DFT results

| Compound | Space group | Functional | Result | experimental value |
|---|---|---|---|---|
| Ta2Ni4Ir | C2/m | r2SCAN | calculated density 14.41 g cm⁻³; signed distance to the hull of all other phases (positive above) 63 meV/atom; cohesive energy 6.32 eV atom⁻¹; density of states at the Fermi level 0.44 per eV per atom | - |
| Ag3Sn | Pm-3m | r2SCAN+rVV10 | calculated density 9.93 g cm⁻³; signed distance to the hull of all other phases (positive above) 25 meV/atom; cohesive energy 3.22 eV atom⁻¹; density of states at the Fermi level 0.29 per eV per atom | Ag3Sn (Cu3Ti type (oP8), Pmmn): density 9.93 g/cm³ |
| PmPd2Pb | Fm-3m | r2SCAN | calculated density 11.23 g cm⁻³; density of states at the Fermi level 0.592 per eV per atom | - |
| Mg24Bi8N7 | Pm-3m | r2SCAN | calculated density 5.65 g cm⁻³; signed distance to the hull of all other phases (positive above) 22 meV/atom; cohesive energy 2.95 eV atom⁻¹; density of states at the Fermi level 0.11 per eV per atom | - |